Simulation summary

An O atom (bonded to 2 In and 1 Ga at 1.85 to 2.16 Å) in InGaZnO<sub>4</sub> (amorphous, low density, 4.75 g/cm³) (undefected host, quenched structure no. 4) was studied in r²SCAN with semicore states (remark: such values missed their lab check; a learned potential made the glass), where its quadrupole coupling C_Q of ¹⁷O equals 4.72 MHz.